First-principles data

Compound	Symmetry	Case	Functional	Remark	Result
tetragonal ordered YTa0.5Nb0.5O4	P-4m2	-1.5% biaxial strain in the (100) plane, other dimensions held	PBEsol	doubtful	energy relative to the unstrained structure 9.058 meV atom⁻¹
GaAlAsBi	I212121	+1% biaxial strain in the (001) plane	r2SCAN	-	energy relative to the unstrained structure 1.450 meV atom⁻¹; ⟨σ∥⟩ (tension positive) 0.877 GPa
GeSe	-	atomically thin sheet, -1.5% biaxial strain in its plane	LDA	-	energy relative to the unstrained structure 4.640 meV atom⁻¹; average in-plane stress (tensile positive) -1.259 N/m
La2Ni7	R-3m	-2% biaxial strain in the (0001) plane	PET-MAD-S 1.6 (machine-learned potential)	-	energy relative to the unstrained structure 8.322 meV atom⁻¹; ⟨σ∥⟩ (tension positive) -4.684 GPa
monoclinic CSi7	Pm	-4.5% uniaxial strain along [100], other dimensions held	Tersoff (force field)	-	energy relative to the unstrained structure 26.58 meV atom⁻¹; longitudinal stress in uniaxial tension (+) or compression (−) -11.43 GPa
W2MoS4Se2	-	atomically thin sheet, +1.5% biaxial strain in its plane	GFN1-xTB (tight binding)	-	energy relative to the unstrained structure 5.103 meV atom⁻¹; average in-plane stress (tensile positive) 1.731 N/m
orthorhombic TaNi3	-	-1.2% uniaxial strain along [001]	EAM (force field)	-	energy relative to the unstrained structure 1.089 meV atom⁻¹; longitudinal stress in uniaxial tension (+) or compression (−) -2.475 GPa
TiFe	Pm-3m	+1.2% biaxial strain in the (001) plane	EAM (force field)	-	energy relative to the unstrained structure 1.597 meV atom⁻¹; ⟨σ∥⟩ (tension positive) 1.540 GPa
orthorhombic PdNiGeSi	Pmn2_1	+0.8% biaxial strain in the (001) plane	CHGNet 0.3.0 (machine-learned potential)	-	energy relative to the unstrained structure 0.391 meV atom⁻¹; ⟨σ∥⟩ (tension positive) 0.478 GPa
CdAl2HfO6	P-3m1	-1.5% biaxial strain in the (0001) plane	PET-MAD-S 1.6 (machine-learned potential)	-	energy relative to the unstrained structure 4.056 meV atom⁻¹; ⟨σ∥⟩ (tension positive) -3.918 GPa
chalcopyrite CuGaSe2	I-42d	-0.75% biaxial strain in the (001) plane	LDA	-	energy relative to the unstrained structure 0.708 meV atom⁻¹; ⟨σ∥⟩ (tension positive) -0.697 GPa
monoclinic ordered Zr0.5Ti0.5Ge0.5Si1.5	C2	-2% biaxial strain in the (001) plane	SevenNet-0 (machine-learned potential)	-	energy relative to the unstrained structure 10.91 meV atom⁻¹; ⟨σ∥⟩ (tension positive) -5.703 GPa
corundum-type In2O3	-	-1.5% uniaxial strain along [0001]	PBEsol	-	energy relative to the unstrained structure 1.427 meV atom⁻¹; longitudinal stress in uniaxial tension (+) or compression (−) -2.234 GPa
SnGe3	R3m	-0.5% uniaxial strain along [11-20]	GFN1-xTB (tight binding)	-	energy relative to the unstrained structure 0.160 meV atom⁻¹; longitudinal stress in uniaxial tension (+) or compression (−) -0.347 GPa
trigonal Ag2MnSiO4	P-3m1	+4.5% biaxial strain in the (0001) plane, other dimensions held	PBE+D3(BJ)	doubtful	energy relative to the unstrained structure 52.63 meV atom⁻¹
rhombohedral ordered K0.8Na0.2Cl	R-3m	-1.2% biaxial strain in the (0001) plane	MACE-MPA-0 (machine-learned potential)	-	energy relative to the unstrained structure 0.770 meV atom⁻¹; ⟨σ∥⟩ (tension positive) -0.338 GPa
rhombohedral ordered Sc0.5In0.25Al0.25N	R-3m	+1% uniaxial strain along [0001]	PET-OMat-S (machine-learned potential)	-	energy relative to the unstrained structure 1.330 meV atom⁻¹; longitudinal stress in uniaxial tension (+) or compression (−) 3.761 GPa
tetragonal ordered In0.5Ga0.5P0.5As0.5	P-4m2	-2.4% biaxial strain in the (110) plane	GFN1-xTB (tight binding)	-	energy relative to the unstrained structure 7.667 meV atom⁻¹; ⟨σ∥⟩ (tension positive) -2.172 GPa
trigonal Ga5AlAs6	P3m1	+1.6% uniaxial strain along [1-100]	PET-OMAD-S (machine-learned potential)	-	energy relative to the unstrained structure 1.829 meV atom⁻¹; longitudinal stress in uniaxial tension (+) or compression (−) 1.595 GPa
hexagonal ScCo4Si	P-6m2	-2.4% biaxial strain in the (0001) plane	PET-OMat-S (machine-learned potential)	-	energy relative to the unstrained structure 12.29 meV atom⁻¹; ⟨σ∥⟩ (tension positive) -6.597 GPa
trigonal Cu3In2AlO6	P-3m1	+1% biaxial strain in the (10-10) plane	SevenNet-l3i5 (machine-learned potential)	-	energy relative to the unstrained structure 2.186 meV atom⁻¹; ⟨σ∥⟩ (tension positive) 2.714 GPa
trigonal LaLuO3	P3m1	+1.5% uniaxial strain along [11-20], other dimensions held	PET-OMat-S (machine-learned potential)	-	energy relative to the unstrained structure 2.021 meV atom⁻¹; longitudinal stress in uniaxial tension (+) or compression (−) 2.935 GPa
monoclinic ordered In0.75Al0.25N	Pm	-1.5% biaxial strain in the (001) plane	PET-OMAD-S (machine-learned potential)	-	energy relative to the unstrained structure 5.044 meV atom⁻¹; ⟨σ∥⟩ (tension positive) -3.841 GPa
NaBiS2	R-3m	-0.8% biaxial strain in the (0001) plane	PET-MAD-S 1.6 (machine-learned potential)	-	energy relative to the unstrained structure 0.927 meV atom⁻¹; ⟨σ∥⟩ (tension positive) -0.780 GPa